First-principles data

When AuN12Ta11 (R32) is calculated with DFT-r2SCAN, the magnetization M is 0.00 μB/atom. When CrS16W7 (P-6m2) is calculated with HSE06+D3, the computed bandgap energy is 0.54 eV. When the (20-1) surface plane of brezinaite (Cr3S4) is calculated with DFT-r2SCAN, the Ead (intact H2, r2SCAN) is -0.15 eV. When Ba3Ir2NiO9 (P63/mmc) is calculated with DFT-r2SCAN, the maximum local magnetic moment is 1.73 Bohr magnetons, the spontaneous magnetization is 0.34 T, the magnitude of the spin polarisation P at the Fermi energy is 100 % and the energy of the lowest non-ferromagnetic order relative to the ferromagnetic state is 17 meV per magnetic atom. We ran DFT-r2SCAN on Ag16O48OsTa15 (R-3) and found that its maximum local magnetic moment is 1.28 Bohr magnetons, its spontaneous magnetization is 0.00 T and its energy of the lowest non-ferromagnetic order relative to the ferromagnetic state is -6 meV per magnetic atom. We ran r2SCAN+rVV10 on CuGeSiP3 (Cm) and found that its elongation of the equilibrium morphology is 1.11, its flatness of the Wulff construction is 1.023, its dominant facet family's share of the equilibrium crystal shape (ECS) area is 19 %, its Wulff-averaged surface energy is 1.07 J/m², its formation energy at a particle size of 5 nm is -0.044 eV per atom and its ECS sphericity is 0.95. When δ-Hf3Lu4O12 is calculated with DFT-r2SCAN, the heat of formation is -3.77 eV per atom. When PtS2 (P-3m1) is calculated with the study of doping limits (r2SCAN+rVV10, against HSE06's band edges), the E_CBM − E_pin for n-type doping is -0.80 eV and the p-type doping limit above the VBM is -1.29 eV.